According to PBEsol, Pt2NiZn [Pmmm] (ferromagnetic) has a formation energy of -0.3 eV per atom.

At the r²SCAN+rVV10 level, BaAl2SnO6 [P4/mmm] shows a density of states within about 0.2 eV of the Fermi energy of 0.134 states/eV per atom.

According to PBEsol, NbAu2 [P6/mmm] (+2% equibiaxial strain in (0001)) has a density of states within about 0.2 eV of the Fermi energy of 0.324 states/eV per atom, a ΔE vs. the undeformed cell of 17.94 meV atom⁻¹ and an average in-plane stress (tensile positive) of 8.392 GPa.

At the SCAN+rVV10 level, AgBa2Fe2N3 [Cc] shows a magnetic moment of 0.0 μ_B/atom.

At the rVV10 level, Pd2TeSeO6 [Cm] shows a shortest Se nearest-neighbour distance of 1.739 Å and a maximum distance from Se to its first-shell neighbors of 1.877 Å.

According to PBEsol, Fe6CoSi7 [P4/mmm] has a lowest zone-center optical phonon frequency (negative if imaginary) of 69.54 cm⁻¹.

At the r2SCAN level, RbGdTe2 [R-3m] shows an average electron effective mass of 0.49 m0.

At the HSE06 level, Al5As4Sb [I-4] shows a formation energy of -0.6 eV per atom.

According to optB86b-vdW, Ti2Ag [Cmcm] has a density of states within about 0.4 eV of the Fermi energy of 1.374 states/eV per atom, an electron spin polarization in an energy window around E_F of 1.51 % and a maximum atom-resolved spin moment of 0.211 μ_B.

At the PET-OMat-S (machine-learned potential) level, Hf2Ir2Co2InGa [P-4m2] (+1% equibiaxial strain in (001)) shows a ΔE vs. the undeformed cell of 2.400 meV atom⁻¹ and an average in-plane stress (tensile positive) of 2.468 GPa.

At the rev-vdW-DF2 level, NbW3S3Se5 [P3m1] (-2% equibiaxial strain in (0001)) shows a density of states within about 0.4 eV of the Fermi energy of 0.293 states/eV per atom, a ΔE vs. the undeformed cell of 12.45 meV atom⁻¹ and an average in-plane stress (tensile positive) of -5.029 GPa.

At the r²SCAN+D3(BJ) level, C18H12N2O2 [C2] (pressurized to 2 GPa) shows a unit cell dimension a of 14.86 Å, a unit-cell edge length b of 7.905 Å, a unit-cell edge length c of 5.043 Å, a theoretical density of 1.617 g/cm³, an average nearest-neighbour interatomic distance of 1.161 Å and a shortest C nearest-neighbour distance of 1.076 Å.